When KSeO3 (space group P21/m) is calculated with HSE06, the theoretical VBM–CBM gap is 5.17 eV. We ran HSE06 on TiPbSiO$_{5}$ (space group Fmmm, No. 69) and found that its theoretical VBM–CBM gap is 3.86 eV.